{"formula": "first intermediate in the aqueous cleavage of the Si-N bond of Si(NH2)F2-N(SiH3)2 (a cluster model of silicon nitride) by OH⁻ with N(CH3)4⁺", "case": "3 further explicit waters, etchant at 1 mol/L, its parts already together, associative path; at this point: adduct", "xc": "ωB97M-V/SMD//B3LYP-D4", "Si-N Wiberg bond order (bond to the leaving group)": 0.69, "q_IAO(central Si) [e]": 1.85, "IAO atomic charge on the departing N atom [e]": -1.32, "WBI(Si–O, new bond)": 0.67}